clean Si(001)-(2×1) surface with Bi as the topmost atomic layer, reaction 2 Bi (top layer) → Bi2(g) + a dimer vacancy (desorption of a group V dimer) at the two atoms of one dimer (bare Bi and bare Bi), surface supercell of 2.36 nm² | HSE06-D3(BJ)//r²SCAN+rVV10 (remark: not checked against measurements; for the first to leave a perfect terrace) | reaction energy (to the separated products): 4.79 eV
reaction Al(N(CH3)2)I* → Al(N(CH3)2)* + I* on Al-terminated θ-CuAl2(001) | RPBE//rev-vdW-DF2 (remark: this method puts whole depositions too far uphill) | reaction energy (each species adsorbed separately): 0.49 eV
the reaction cyclo[C(CH3)(O)CHCHCHCHCH]* → CH3C(O)CHCHCHCHCH* on Mo(110) | RPBE//rev-vdW-DF2 (remark: not checked against measurements) | reaction energy (each species adsorbed separately): -0.41 eV
surface reaction CHCHCHCHC* + O* ⟶ CCHCHCHC* + OH* on the Ir(211) slab | rev-vdW-DF2 (remark: not checked against measurements) | reaction energy (each species adsorbed separately): 0.01 eV